| Compound | Space group | Method | Result |
|---|---|---|---|
| monoclinic Y2Sc3AlN6 | C2/m | PET-OMat-S (machine-learned potential) | polycrystalline shear modulus in the Voigt-Reuss-Hill approximation 118.8 GPa; Young's modulus (Voigt–Reuss–Hill average) 292.7 GPa |
| cubic Cd4SeS3 | P-43m | WC | computed energy gap 0.8 eV |